Computed values

With HSE06, we obtain for trigonal CdO6SnTe (P312, no. 149) a mean atomic volume of 13.0 Å3/atom.